Computed values

We ran GGA-PBEsol on random substitution of silicon by germanium in MoSi2 (space group I4/mmm) (12.2 per 100 lattice sites, or 18% of the Si sites) and found that its density is 6.88 g/cm³ and its volume change from the perfect crystal with as many sites (uncertain by 0.5 points or more) is 2.2 %.
When the reaction H2O* + Br* → HBr* + OH* on Mo(321) is calculated with optB88-vdW//rev-vdW-DF2 (remark: not checked against measurements), the reaction energy (each species adsorbed separately) is 1.00 eV.
We ran PBEsol ΔSCF on r2SCAN geometries on the mean line of the regular Si atoms 3 to 5.5 Å from the metal in the amorphous SiO2 in a stack of amorphous SiO2 between Ru(0001) electrodes with 1.1 more O per nm² (remark: one small model of the interface; the oxide's binding energies are probably too high) and found that its core-level Si 2p binding energy (from the Fermi level, calibrated to one measured line) is 103.35 eV.
When Al (space group Fm-3m) (in hydrostatic tension) is calculated with GGA-PBEsol, the hydrostatic tensile stress (at 12% mean linear strain) is 12.4 GPa, the hydrostatic tensile stress (at 14% mean linear strain) is 12.6 GPa, the hydrostatic tensile stress (at 16% mean linear strain) is 12.5 GPa, the hydrostatic tensile stress (at 18% mean linear strain) is 12.4 GPa and the hydrostatic tensile stress (at 20% mean linear strain) is 12.1 GPa.
We ran ωB97M-V//ωB97X-D3(BJ) on the dissociation of gaseous Ca(O2CH) into Ca and O2CH (remark: not checked against measurements) and found that its bond dissociation energy at 0 K is 4.61 eV.
We ran ωB97M-V/SMD//B3LYP-D4 with no outer waters and a literature proton hydration energy on the addition of H⁺ and Cl⁻ to neutral [AsCl(OH)2] in water to form [AsCl2(OH)] with elimination of H2O (remark: not checked against measurements, and ωB97M-V/SMD's mean absolute error on binding constants is 8.1 log units) and found that its log10 of the equilibrium constant at 25 °C is 0.9 and its standard Gibbs energy of reaction at 25 °C is -5.0 kJ/mol.
We ran LDA on r2SCAN+rVV10 geometries on a w-Ga0.67Sc0.33N(0001) capacitor (Pt(111) electrodes, shorted, V = 0) (8 cation planes thick, ordered alloy with zigzag chains of the rarer cation, fcc Pt strained to fit the film, abrupt single-domain model) (remark: the same calculation in r2SCAN+rVV10 missed its lab check; includes any change in the interface's bonding) and found that its change in the electron barrier on polarization switching (pointing away from the electrode minus toward it) is -0.24 eV.
We ran r²SCAN on H interstitial in an amorphous In-Zn mixed oxide (In:Zn = 1:1 by moles of metal) (charge -1, as a hydroxyl whose O is bonded to In at 2.17 Å, Zn at 2.18 Å, In at 2.36 Å, with the next O 1.91 Å from H) (remark: a learned potential made the glass; this method's wavenumbers just missed their lab check) and found that its harmonic O-H stretch wavenumber is 3360 cm-1, its O-H bond length is 0.985 Å and its Bader charge of H is 0.60 e.
When the gas-phase reaction Ti(SiCl3)Cl3 → TiCl3 + SiCl3 is calculated with r2SCAN-D4//PBE0-D3(BJ) (remark: not checked against measurements), the bond dissociation enthalpy at 298 K is 173.8 kJ/mol.
When a freestanding 3.05-nm-thick (110)-oriented thin film of Pt (space group Fm-3m) (22 atomic layers, 300 K, current along [1-10], by projection on atomic spheres) is calculated with GGA-PBEsol, the share of the ballistic conductance (layer 1 from the top) is 5.2 %, the share of the ballistic conductance (layer 2 from the top) is 4.7 %, the share of the ballistic conductance (layer 3 from the top) is 4.3 %, the share of the ballistic conductance (layer 4 from the top) is 4.4 %, the share of the ballistic conductance (layer 5 from the top) is 4.1 % and the share of the ballistic conductance (layer 6 from the top) is 4.6 %.
We ran scalar-relativistic ωB97M-V on the isolated neutral Na–Na diatomic system (lowest electronic state found, relative to the separate atoms) (remark: not checked against measurements) and found that its interaction energy (0.35 Å apart) is 847.3 eV, its interaction energy (0.4 Å apart) is 598.8 eV, its interaction energy (0.45 Å apart) is 436.1 eV, its interaction energy (0.5 Å apart) is 327.4 eV, its interaction energy (0.6 Å apart) is 202.6 eV and its interaction energy (0.7 Å apart) is 141.0 eV.
When wurtzite GaN with 6.25% B on the cation sublattice (stress-free, one quasi-random Ga45B3N48 cell) is calculated with r2SCAN+rVV10, the mean Bader charge of Ga is 1.66 e, the mean Bader charge of B is 2.21 e and the mean Bader charge of N is -1.70 e.
When the Frank partial of interstitial type in ZnTe (space group F-43m) (Burgers vector 1/3⟨111⟩, line along ⟨110⟩, fault plane (111), lowest core structure found, dipole array with cores 22 Å apart) is calculated with HSE06 on r2SCAN geometries (remark: not checked against measurements), the line energy (core, elastic and stacking fault parts, mean of the Te and Zn cores) is 0.769 eV/Å.
When an oxygen interstitial adjacent to silicon substituting for hafnium in HfZrO4 (space group Pc) (an ordered alloy, in its lowest form at each charge) is calculated with HSE (remark: not checked against measurements), the lowest principal value of the elastic dipole (positive if it expands the crystal) (charge -2, Fermi level at the valence band top) is -1.4 eV, the middle principal value of the elastic dipole (positive if it expands the crystal) (charge -2, Fermi level at the valence band top) is 6.1 eV and the highest principal value of the elastic dipole (positive if it expands the crystal) (charge -2, Fermi level at the valence band top) is 26.3 eV.
We ran r2SCAN+rVV10 on a Pca2_1 HfO2 (001) slab in vacuum (6 cation layers) (polar axis c, with 4 H2O taken up on each face per 26 Å² cell, faces named by its polarization as cut) (remark: not checked against measurements; the film left that phase as it relaxed, and what it became depends on the search) and found that its change from the bulk in the spacing between cation layers 1 and 2 (counted from the polarization's positive face) is 10.0 %, its change from the bulk in the spacing between cation layers 2 and 3 (counted from the polarization's positive face) is -7.6 %, its change from the bulk in the spacing between cation layers 3 and 4 (counted from the polarization's positive face) is 11.5 %, its change from the bulk in the spacing between cation layers 4 and 5 (counted from the polarization's positive face) is -7.6 % and its change from the bulk in the spacing between cation layers 5 and 6 (counted from the polarization's positive face) is 9.9 %.
We ran rev-vdW-DF2 on the reaction cyclo[C(CH(CH3)2)CH2CH2CH(CH3)CHCH]* → cyclo[C(CH(CH3)2)CH2CH2C(CH3)CHCH]* + H* on Ru(10-11) (remark: this method missed its lab check) and found that its activation barrier from the adsorbed reactant is 0.14 eV.